VMo2TaS8 [Imm2], neutral Ta-on-Mo antisite, 24-atom cell by PBEsol+DMFT → highest long-lived on-site d-electron moment in the paramagnetic (PM) phase 0.776 μ_B, largest equal-time local magnetic moment of any d shell 1.901 μ_B
magnesium indium vanadium oxide (MgInVO4) [Imma], In-site Cd (Cd_{In}), 1 in every 4 substituted by r2SCAN meta-GGA (remark: doubtful: the cell's symmetry or starting geometry may have kept it from a lower structure) → energy of substitution 1.09 eV
anticotunnite Mg2Si by DFT-LDA → electronic DOS in a window of about ±0.4 eV centered on the Fermi energy 0.232 states/eV per atom
cesium platinum fluoride (Cs2PtF6) [Fm-3m], (110) face, thickness t = 6.3 Å by r2SCAN meta-GGA → EA 3.65 eV
Hf6FeIn2 intermetallic [P-62m], In-site Pb (PbIn), 1 in every 6 substituted by DFT-LDA (remark: doubtful: it includes the strain energy of another functional's geometry) → energy of substitution -0.04 eV
titanium vanadium tin sulfide (TiVSnS6) [R3] by r2SCAN+D3(BJ) → average volume per atom 20.1 Å^3/atom
brownmillerite Ca2Al2O5, Al-site Na (NaAl) (4-fold site), 1 in every 8 substituted by DFT (PBEsol) (remark: doubtful: the moment doesn't fit the electron count, so bands are partly filled on this k-mesh) → cell spin magnetic moment 1.778 μ_B, maximum spin magnetic moment on a single atom 0.340 μ_B
Sc4TiAs5, (100) film, about 8 Å thick ({310} on the underlying cubic axes), with Lu for the outermost Sc by r2SCAN meta-GGA → vacuum work function 3.92 eV